Computed values

At the GGA-PBEsol level, WTaTiC₃ (space group #174) shows a compression modulus of 298 GPa. According to r²SCAN, Al₂SbBi (space group #122) has a compression modulus of 50 GPa. According to GGA-PBEsol, Zn₃AsCl₂I (space group #6) has a compression modulus of 27 GPa. According to GGA-PBEsol, NiAuCu₂ (space group #160) has a compression modulus of 179 GPa. According to GGA-PBEsol, LaSc2Al3 (space group P4/mmm) has a compression modulus of 70 GPa. According to GFN1-xTB (tight binding), SnSi₅ (space group #119) has a compression modulus of 81 GPa. At the GFN1-xTB (tight binding) level, Nb₆W (space group #12) shows a compression modulus of 108 GPa. At the r²SCAN level, ordered Sn₀.₁Si₀.₉ (space group #44) shows a compression modulus of 89 GPa. At the PET-OMat-S (machine-learned potential) level, Al₄NP₂Sb (space group #156) shows a compression modulus of 78 GPa. According to N12, Li2AlCoO4 (space group P2/m) has a compression modulus of 161 GPa. According to PET-MAD-S 1.6 (machine-learned potential), ordered GeS₀.₂₅Se₀.₂₅Te₀.₅ (space group #166) has a compression modulus of 56 GPa. According to PET-OMat-S+D3(BJ) (machine-learned potential), Li₂ZnSc₂Se₄S (space group #8) has a compression modulus of 41 GPa. At the HSE level, Sc4AgAl3 (space group I4/mmm) shows a compression modulus of 82 GPa. According to GGA-PBEsol, Zn2BN2Cl (space group C2/c) has a compression modulus of 91 GPa. According to PET-MAD-S 1.6 (machine-learned potential), TiRu2P2 (space group I4/mmm) has a compression modulus of 198 GPa. At the PBE0 level, Ag2CaSnCl6 (space group R3) shows a compression modulus of 30 GPa. At the MACE-MPA-0 (machine-learned potential) level, BaMg2PtAu (space group I4mm) shows a compression modulus of 47 GPa. According to MACE-MPA-0+D3(BJ) (machine-learned potential), ordered K₀.₅Na₀.₅CaBr₃ (space group #146) has a compression modulus of 22 GPa. At the GGA-PBEsol level, Y6Ge3SeS2 (space group C2/m) shows a compression modulus of 77 GPa. According to GGA-PBEsol, K₂TeCl₄ (space group #139) has a compression modulus of 12 GPa. At the PET-OMat-S (machine-learned potential) level, ZnRh2 (space group Fd-3m) shows a compression modulus of 167 GPa. According to GGA-PBEsol, ZrRuAl (space group #189) has a compression modulus of 164 GPa. At the optB86b-vdW level, TiRu₃C (space group #221) shows a compression modulus of 281 GPa. At the SevenNet-0 (machine-learned potential) level, Cd₅HgSe₄Te₂ (space group #156) shows a compression modulus of 39 GPa.